{"compound": "Ga2CS", "space_group": "P3m1, #156", "system": "(0001) plane strained biaxially by +3%, remaining dimensions unchanged", "method": "PBE", "lowest zone-center optical phonon frequency (negative if imaginary) [cm⁻¹]": 99.50}
{"compound": "La2ScAlO6", "space_group": "P4/mmm, #123", "system": "at 5 gigapascals", "method": "PBE", "a [angstrom]": 3.937, "c-axis length [angstrom]": 7.738, "ρ [g cm⁻³]": 6.171, "⟨dNN⟩ [angstrom]": 2.071, "mean Sc-site bond distance (CN = 6) [angstrom]": 1.998}
{"compound": "CuPt-ordered GaP0.5As0.5", "method": "PBE", "B0 [GPa]": 70}
{"compound": "W2AlN", "space_group": "P63/mmc, #194", "method": "PBEsol+SOC", "remark": "doubtful: it includes the strain energy of another functional's geometry", "ΔEf [eV atom⁻¹]": -0.1}
{"compound": "CrMoO6", "space_group": "P4mm", "method": "PW91", "remark": "doubtful: it relaxed to a cell whose proportions differ from the given one's by over 8%", "lowest zone-center optical phonon frequency (negative if imaginary) [cm⁻¹]": -1160}
{"compound": "Ba2PCl", "space_group": "R-3m, #166", "system": "(10-10) plane strained biaxially by +1.5%", "method": "PBEsol", "out-of-plane strain normal to (10-10) [%]": -1.089}
{"compound": "CoNi2Ge6", "space_group": "I4/mmm, #139", "system": "at the lattice parameters of CoNi2Si6", "method": "PBEsol", "calculated band gap [eV]": 0.0}
{"compound": "GeSi2O6", "space_group": "C2, #5", "system": "+1.5% [010] uniaxial strain", "method": "PBE", "atomic volume [A^3/atom]": 14}
{"compound": "Cd4SnSe4Te", "space_group": "R3m, #160", "method": "PBE", "a [angstrom]": 4.152, "c-axis length [angstrom]": 50.92, "ρ [g cm⁻³]": 6.631, "⟨dNN⟩ [angstrom]": 2.903}
{"compound": "GeSb2Se2Te2", "system": "2D sheet, uniaxial strain εxx = +2.25%, x ∥ shortest lattice vector", "method": "PET-MAD-S 1.6 (machine-learned potential)", "elastic strain energy [meV atom⁻¹]": 2.150, "uniaxial stress (tension positive) [N/m]": 1.420}
{"compound": "ordered Mg0.5Zn0.5O", "space_group": "Cm, #8", "system": "-0.75% [100] uniaxial strain", "method": "rigid-ion Morse (force field)", "atomic volume [A^3/atom]": 12}
{"compound": "HfZrGe2O8", "space_group": "Amm2", "system": "on the lattice of HfZrTi2O8", "method": "PBEsol", "me* [m₀]": 0.23}
{"compound": "Co3PtPdNi", "space_group": "Pmm2, #25", "method": "PBE", "atomic volume [A^3/atom]": 13}
{"compound": "CaMnSSe", "space_group": "Cm, #8", "system": "+0.8% [100] uniaxial strain", "method": "PBE", "largest on-site spin moment [Bohr magnetons]": 4.649}
{"compound": "L11 NiCu", "method": "LDA", "remark": "doubtful", "density of states within about 0.2 eV of the Fermi energy [states/eV per atom]": 0.848, "largest on-site spin moment [Bohr magnetons]": 0.000}
{"compound": "GeCSe4", "space_group": "C2, #5", "method": "PBE", "ρ [g cm⁻³]": 4.084, "⟨dNN⟩ [angstrom]": 2.093, "a [angstrom]": 12.11, "cell length b [angstrom]": 5.653, "c-axis length [angstrom]": 9.625, "conventional-cell β [°]": 98.62}